At the PET-OMAD-S (machine-learned potential) level, In<sub>2</sub>AlGaP<sub>2</sub>Sb<sub>2</sub> [Cm] shows an atomic volume of 27 Å^3/atom.

According to r2SCAN meta-GGA, Hf<sub>4</sub>Pt<sub>3</sub>NiGe<sub>4</sub> [R3m] has an atomic volume of 19 Å^3/atom.

According to OFR2, SrLa2AlN [P4/mmm] has an atomic volume of 26 Å^3/atom.

According to r2SCAN meta-GGA, SiN2 [Pa-3] has an atomic volume of 7 Å^3/atom.